First-principles data

* rhombohedral Mo1 Na1 O2 (space group R-3m): r2SCAN+U, from the elastic constants polycrystalline longitudinal sound velocity 5.88 km/s, polycrystalline transverse sound velocity 3.29 km/s, elastic Debye temperature 478 K
* orthorhombic As1 Cs2 O5 V1 (space group Pma2): GW (G0W0 from HSE06) computed VBM–CBM gap 4.5 eV
* trigonal Sb2 Se6 Sn1 Tl2 (space group P-3): r2SCAN+rVV10 shear modulus G 14 GPa, Young modulus 37 GPa
* β-manganese dioxide: HSE06 magnetic moment 0.0 Bohr magnetons per atom
* gamma-CuI (space group F-43m): a fit to the RPA's screening (on r2SCAN's bands) inverse screening length 1.24 Å⁻¹
* hexagonal Ge3 Rh1 Sc5 (space group P6_3/mcm): PBE density ρ 5.15 g/cm3, energy relative to competing phases 112 meV per atom, cohesive energy of the solid 4.95 eV per atom, DOS at the Fermi level 0.57 per eV per atom
* tetragonal Ge2 Ni2 Np1 (space group I4/mmm): r2SCAN computed VBM–CBM gap 0.0 eV
* tetragonal Au6 Si2 Sr1 U1 (space group P4mm): PBE cell volume per atom 21 Å^3/atom